chalcopyrite TlCuSe2 | BEEF-vdW | cell length a: 6.027 angstrom | unit-cell parameter c: 12.154 angstrom; vs measured: a = 5.844, c = 11.65 Å (chalcopyrite, 298 K, low-temperature form)